Simulation summary

Experimentally, YScO3 (phase not stated) has a band gap of 5.8 eV (film, co-sputtered on Ge). At the HSE06 level, YScO3 [P63cm] shows a theoretical E_gap of 4.87 eV.

At the r²SCAN+rVV10 level, LaMg2Bi2 [P-3m1] shows a theoretical E_gap of 0.00 eV.

According to HSE06, scheelite-type AgTcO4 [I41/a] has a theoretical E_gap of 3.47 eV.

At the HSE06 level, Ba2O6TbW [Fm-3m, no. 225] (remark: 4f levels left out) shows a theoretical E_gap of 0.51 eV.